Q: What does LAK on r2SCAN geometries give for a Zn atom (bonded to 4 O; 3.30 Å from the defect) at an O vacancy (charge 0; the missing O was bonded to 1 In and 2 Ga; nearest metals Ga at 1.3 Å, In at 1.9 Å, Ga at 2.0 Å, Zn at 3.3 Å and Ga at 3.4 Å) in amorphous InGaZnO_x (In/Ga/Zn molar ratio 1/4/1) (remark: such values missed their lab check; a learned potential made the glass)?
A: The ⁶⁷Zn quadrupole coupling constant (C_Q) is -25.8 MHz.